## Cd5ZnSe5Te [Pmm2], Ga_Cd (site 5 of 5), 1 in 10
r2SCAN+D3(BJ)-ATM results
remark: doubtful: it includes the strain energy of another functional's geometry
energy of substitution: 1.1 eV

## TiVAl2 [P4/mmm], Nb_Ti, 1 in 9
r2SCAN results
energy of substitution: 0.1 eV

## wolframite InNbO4, Cd_In, 1 in 4
PBEsol results
energy of substitution: 3.1 eV

## ordered Mg0.5Zn0.5O [Pmc21], F_O (next to 3 Mg and 1 Zn), 1 in 16
HSE06 results
remark: doubtful: it includes the strain energy of another functional's geometry
energy of substitution: 0.8 eV